Q: What does r2SCAN+rVV10 give for mercury tin selenide (HgSn3Se7) [R-3]?
A: The formation energy is -0.39 eV/atom.

Task: estimate the r2SCANh result for K2BaCuGaSi3 [Pmn21].
Answer: formation energy -0.24 eV/atom

Task: estimate the PBEsol result for the (221) surface of HfRe intermetallic [Pm-3m].
Answer: surface energy 3.02 J/m2

Q: What does r2SCAN+U+rVV10 give for alpha-Cs2MoO4 [Pnma]?
A: The density is 4.52 g/cm³ and the energy above competing phases is -149 meV/atom.
In the lab, it shows a density of 4.36 g/cm³ (orthorhombic, ceramic, 298 K, theoretical density from X-ray lattice parameters, powder XRD).

Q: What does r2SCAN+rVV10 give for the (0001) surface of Ti9S28 [P321]?
A: The surface energy is 0.30 J/m2.

Task: estimate the optB86b-vdW result for CsLiAl4Sb2Te4 [I-4m2].
Answer: magnetic moment 0.00 μB/atom

Task: estimate the r2SCAN+rVV10 result for the (310) surface of MgV2O4(OH)4 [C2].
Answer: surface energy 0.54 J/m2

Q: What does r²SCAN give for a neutral nitrogen monovacancy in lutetium hafnium nitride (Lu3Hf2N5) [R-3m] (N-rich)?
A: The formation energy is 4.45 eV.

Task: estimate the r2SCAN+rVV10 result for scandium indium selenide (ScIn3Se6) [R3].
Answer: formation energy -0.95 eV/atom

Q: What does r²SCAN give for the (11-1) surface of tantalum gallium germanide (Ta3GaGe5) [C2]?
A: The surface energy is 1.57 J/m2.

Task: estimate the r2SCAN, against HSE06's band edges result for neon at an interstitial site in β-BeO.
Answer: defect's donor level, below the conduction-band bottom 7.79 eV and defect's deepest level, from the nearer band edge 1.35 eV

Q: What does r²SCAN give for Na2Ba3Ca5B6N12 [P2/m]?
A: The formation energy is -1.26 eV/atom.

Q: What does r²SCAN give for Ni2ZrSb [Pmma] (remark: the magnetic order is undecided)?
A: The largest atomic moment is 0.29 μB, the magnetisation is 0.07 T, the size of the spin polarisation at Fermi level is 26 % and the lead of parallel spins over the best other order is 1 meV per magnetic atom.

Task: estimate the HSE06 result for cadmium oxide (CdO) [F-43m].
Answer: computed least direct gap 0.99 eV and computed band gap with spin-orbit coupling 0.97 eV
When CdO (phase not stated) is measured, the smallest direct gap is 2.28 eV (100 K, thermoreflectance) and the band gap is 0.84 eV (low-temperature data where available).

Q: What does r²SCAN give for Ca3Au2Ga9 intermetallic [Immm]?
A: The shear modulus is 34 GPa and the Young's modulus is 87 GPa.

Q: What does r²SCAN give for the Ga4Sb3As(100) surface [P-43m] (remark: on (100), next to Ga)?
A: The energy of H2's fragments side by side in r2SCAN is -0.52 eV.